DFT results

optB88-vdW gives the zirconium vanadium carbide ZrV$_{3}$C$_{4}$ (space group Pm-3m) (using the ZrTa$_{3}$C$_{4}$ cell parameters) a calculated bandgap of 0.00 eV.